DFT results

Q: What does PBE give for TaSbNbAsO10 in Amm2 (remark: doubtful)?
A: The harmonic mean of the directional hole effective masses is 3.501 mₑ.

Task: estimate the HSE06@PBE result for a sheet of WTeS in C2/m (1 layer).
Answer: theoretical minimum direct band gap 1.888 eV

Task: estimate the MACE-MPA-0 (machine-learned potential) result for lithium substituting for magnesium (Li_{Mg}) (site 2 of 2) in cubic Mg4N4Zr in #215 (1 in 16).
Answer: energy of substitution -0.86 eV

Task: estimate the MACE-MPA-0 (machine-learned potential) result for hafnium substituting for niobium (Hf_{Nb}) in orthorhombic Al6NbTa in #65 (under -0.75% of biaxial strain in the (010) plane ({001} on the underlying tetragonal axes), 1 in 4).
Answer: energy of substitution 0.26 eV

Task: estimate the PBEsol result for a neutral Ba vacancy in Ba2TiTaO6 in P4/mmm (30-atom cell).
Answer: mean outward NN displacement Δr around the defect 0.038 Å and max. displacement of host atoms 0.170 Å

Task: estimate the PBE result for P substituting for C (site 4 of 4) in Si7C4Ge3 in R3m (8.33% P).
Answer: near-Fermi-level density of states (DOS, window half-width ≈ 0.4 eV) 0.224 states/eV per atom

Task: estimate the PBEsol result for a hexagonal CoMnSn(11-20) slab in #194 (4.3 Å film).
Answer: mean nearest-neighbor separation 2.506 Å, height difference between the highest and lowest nuclei in the film 3.144 Å and min. internuclear distance 2.478 Å

Q: What does PBE give for arsenic substituting for germanium (As_{Ge}) in zinc-blende GeSi (1 in 16)?
A: The cell parameter a is 5.614 Å, the average of the 4 shortest interatomic distances from the doping site is 2.465 Å and the relative change in mean atomic volume is 0.118 %.